Crystal; Space group; Case; Functional; Calculated lowest direct band-gap energy E_dir [eV]
ScIn2N3; P-3m1; -2.25% biaxial strain in the (0001) plane, other dimensions held; HSE06; 2.469